With HSE06 on HSE06+D3(BJ) geometries, we obtain for an added F atom (bonded to 3 Mo at 2.20 Å; 1.9 Å into the monolayer MoS2 from the interface) at an S vacancy with added 2 F (charge 0; 0.8 Å into the monolayer MoS2 from the interface) in a stack of amorphous SiO$_2$/monolayer MoS$_2$ stack (remark: one small model of the interface) a F IAO charge (ground state) of -0.49 e.